DFT results

Calculations on orthorhombic Ba2MgAs2 (space group Cmc2_1, orthorhombic) with r2SCAN meta-GGA yield a computed band gap of 1.21 eV.

Calculations on BaYb2NiO5 (space group Immm) (+1.5% uniaxial strain along [001], other dimensions held) with DFT (PBEsol) (remark: 4f levels left out) yield a computed band gap of 0.00 eV.

With HSE06 hybrid DFT, we obtain for La2MnZnAs2S2 (space group P-4m2) (+1% biaxial strain in the (100) plane, other dimensions held) a computed band gap of 0.90 eV.

With PBEsol+SOC, we obtain for CaCu4SbAs (space group Cmmm) (at 3 GPa) a computed band gap of 0.00 eV.

With optB88-vdW, we obtain for monoclinic La2FeAlO6 (space group C2/m, monoclinic) (+3% biaxial strain in the (001) plane) a computed band gap of 0.48 eV.

With HSEsol, we obtain for orthorhombic WMoIr2Ru4 (space group Amm2, orthorhombic) a computed band gap of 0.00 eV.

With GW (G₀W₀@PBE), we obtain for orthorhombic HfZrO2Se2 (space group Pmm2, orthorhombic) a computed band gap of 1.62 eV.

Calculations on triclinic C8H12P4 (space group P-1, triclinic) with B1WC yield a computed band gap of 3.08 eV.